First-principles data

1. Ta2VN3 in P-6: DFT-LDA (remark: without LO-TO splitting) ω_max(Γ) 715 cm^-1
2. MgCdZnSe3 in P3m1: SevenNet-l3i5 (machine-learned potential) (remark: without LO-TO splitting) ω_max(Γ) 277 cm^-1